{"compound": "amorphous gallium zinc oxide with an atomic Ga:Zn ratio of 5:1", "system": "O atom (bonded to 1 Ga and 3 Zn; 3.08 Å from the defect) at interstitial H (charge -1; as a hydroxyl; nearest metals Ga at 2.5 Å, Ga at 2.5 Å, Ga at 2.5 Å, Zn at 2.6 Å and Ga at 3.2 Å)", "method": "r2SCAN", "remark": "not checked against measurements; a learned potential made the glass; metals trap two of the electrons; without the cell's charged background, about 0.2 eV higher per unit of positive charge; with the core hole its sign may differ", "initial-state O 1s binding-energy shift (relative to its element's mean in the defect-free film) [eV]": -0.53, "initial-state O 1s binding-energy shift (relative to the same atom without the defect) [eV]": 0.02}
{"compound": "amorphous Ga2O3", "system": "O atom (bonded to 3 Ga; 3.63 Å from the defect) (the higher in shift of 2 such) at an O vacancy (charge +2; the missing O was bonded to 3 Ga; nearest metals Ga at 1.7 Å, Ga at 2.1 Å, Ga at 2.8 Å, Ga at 3.1 Å and Ga at 3.6 Å)", "method": "r2SCAN", "remark": "not checked against measurements; a learned potential made the glass; includes a lasting rearrangement of the glass; without the cell's charged background, about 0.2 eV higher per unit of positive charge; with the core hole its sign may differ", "initial-state O 1s binding-energy shift (relative to its element's mean in the defect-free film) [eV]": 0.91, "initial-state O 1s binding-energy shift (relative to the same atom without the defect) [eV]": 0.11}